Within HSE06 hybrid DFT, P on Al's site in wurtzite AlN (P63mc) (charge +1, spin 1/2, about Cs symmetry, nucleus: Al with 4 N at 1.87 to 1.93 Å, 3.18 Å from the atom with the most spin) (remark: this charge is never the stable one; the isotropic part lacks core polarization) is found to have a ²⁷Al isotropic hyperfine coupling constant of 72.4 MHz and a b(²⁷Al) = (A∥ − A_iso)/2 of 4.08 MHz.

The V_{O}–Cl_{O} complex in alpha-Al2O3 (charge 0, spin 1/2, about C1 symmetry, nucleus: Al with 5 O at 1.86 to 2.05 Å, 2.43 Å from the atom with the most spin) was studied in r2SCAN on HSE06 geometries (remark: the isotropic part lacks core polarization), where its ²⁷Al isotropic hyperfine coupling constant equals 532 MHz and its b(²⁷Al) = (A∥ − A_iso)/2 equals 22.9 MHz.